MACE-MPA-0 (machine-learned potential) run on Ta4Au [I4/m] finished: formation energy per atom = 0.0 eV per atom
optB86b-vdW run on YPdAg4 [R3m] finished: formation energy per atom = -0.3 eV per atom